Within DFT (PBEsol), Mg4Au3In (No. 166) is found to have a calculated energy gap of 0.00 eV.

Within DFT-LDA, neutral In on the Sb site in Au4InSb (No. 13) (24-atom supercell) is found to have a density of states within about 0.4 eV of the Fermi energy of 0.356 states/eV per atom.

SrNiF4 (No. 36) was studied in r2SCAN meta-GGA (remark: not the ground state), where its total magnetic moment per atom equals 0.33 μ_B/atom.

The (100) surface of CdZn4Te5 (I-4) (9.7 Å film) was studied in WC, where its IP equals 5.12 eV.